At the DFT-LDA level, a palladium substitutional on copper in Cu<sub>2</sub>Al<sub>3</sub> [P-3m1, #164] (1 in 12) shows an electronic density of states near the Fermi level (within about 0.4 eV) of 0.269 states/eV per atom.

According to r2SCAN meta-GGA, Mg<sub>4</sub>IrCu [P4/mmm, #123] has an electronic density of states near the Fermi level (within about 0.2 eV) of 0.288 states/eV per atom.

According to HISS+SOC, Ba<sub>2</sub>HgO<sub>2</sub>Br<sub>2</sub> [C2/m, #12] has a calculated E<sub>g</sub>^dir of 5.653 eV.

According to HISS, a germanium substitutional on aluminum (site 2 of 2) in Ti<sub>12</sub>NiAl<sub>3</sub> [P4/mmm, #123] (1 in 6) has an electronic density of states near the Fermi level (within about 0.4 eV) of 0.778 states/eV per atom.